DFT results

formula, symmetry, system, theory, result
Ag2HgSiSe4, No. 121, -, DFT (PBEsol), lowest zone-centre optic mode frequency (negative when imaginary) 18.14 cm-1
Cd4Zn2Se5Te, Cm, -, r2SCAN meta-GGA, volume 27.7 Å^3/atom
SrLiO2, No. 123, -, r²SCAN+D3(BJ)-ATM, average DOS within approximately ±0.2 eV of the Fermi level 0.844 states/eV per atom; Fermi velocity averaged over the Fermi surface 2.395 10⁵ m/s; unscreened plasma energy averaged over polarisation directions 3.682 eV; Drude plasma frequency for light polarized in the basal plane 4.483 eV; ρ0λ averaged over transport directions 10.75 10⁻¹⁶ Ω m²; basal-plane ρλ 7.366 10⁻¹⁶ Ω m²
NbRuIrMo, No. 47, -, SCAN, average DOS within approximately ±0.2 eV of the Fermi level 0.935 states/eV per atom; Fermi velocity averaged over the Fermi surface 5.488 10⁵ m/s
PrNiB2, Amm2, on the lattice of PrNiC2, r2SCAN meta-GGA, calculated band-gap energy 0.00 eV
BaPbMo2O6, Fm-3m, -, r²SCAN+rVV10, volume 12.9 Å^3/atom
HfV2CN2, No. 107, -, DFT (PBEsol), bulk modulus K 284 GPa
tetragonal silicon(IV) sulfide, -, (110) in-plane biaxial strain of +1.6%, SOGGA11, elastic strain energy 1.670 meV/atom; mean biaxial stress (tension positive) 0.798 GPa